Computed values

PBE gives rhombohedral Na2Ba6BiSbO12 in No. 148 (remark: doubtful: it includes the strain energy of another functional's geometry) an excess enthalpy over a mechanical mixture of R-3c NaBa3BiO6 and R-3c NaBa3SbO6 of 0.459 meV per atom.